Within r2SCAN on r2SCAN+rVV10 geometries, adsorbed atomic S on a-Al$_{2}$O$_{3}$ (7.2 OH/nm²) (adsorption density 0.90 nm⁻²) (remark: one small patch, and a learned potential made the glass; the surface is metastable, as it has a lower form; at best metastable, as a reacted form is lower) is found to have a vacuum level (VL) shift due to the adsorbate, referenced to the adsorbate-free surface of 0.39 eV.

Intact adsorbed SiMe3(OMe) on a-HfO$_{2}$ (6.7 OH/nm²) (adsorption density 0.84 nm⁻²) was studied in r2SCAN on r2SCAN+rVV10 geometries (remark: one small patch, and a learned potential made the glass), where its vacuum level (VL) shift due to the adsorbate, referenced to the adsorbate-free surface equals -0.37 eV.

The adsorbed product of the step O-H* + HfBr4 → O-HfBr3* + HBr on α-cristobalite SiO$_{2}$(101) with 4.9 Q³ silanols/nm² (adsorption density 0.61 nm⁻²) was studied in r2SCAN on r2SCAN+rVV10 geometries (remark: the product may have lower forms), where its vacuum level (VL) shift due to the adsorbate, referenced to the adsorbate-free surface equals 0.40 eV.

Within r2SCAN on r2SCAN+rVV10 geometries, intact adsorbed HNEt2 on clean (100) surface of silicon with p(2×2) ordering of buckled dimers (adsorption density 0.85 nm⁻²) is found to have a vacuum level (VL) shift due to the adsorbate, referenced to the adsorbate-free surface of -1.21 eV.

Within r2SCAN on r2SCAN+rVV10 geometries, intact adsorbed MgCp2 on a-InGaZnO$_{4}$ (6.9 OH/nm²) (adsorption density 0.86 nm⁻²) (remark: one small patch, and a learned potential made the glass; the surface is metastable, as it has a lower form; partly dissociated, with a bond stretched by over 18%; a bond of the surface opens) is found to have a vacuum level (VL) shift due to the adsorbate, referenced to the adsorbate-free surface of 0.38 eV.

Within r2SCAN on r2SCAN+rVV10 geometries, intact adsorbed BuNH2 on a-Si$_{3}$N$_{4}$ surface at coverages of 4.3 nm⁻² for NH$_{2}$ and 4.3 nm⁻² for NH (adsorption density 0.86 nm⁻²) (remark: one small patch, and a learned potential made the glass; the surface is metastable, as it has a lower form; a bond of the surface opens) is found to have a vacuum level (VL) shift due to the adsorbate, referenced to the adsorbate-free surface of -0.39 eV.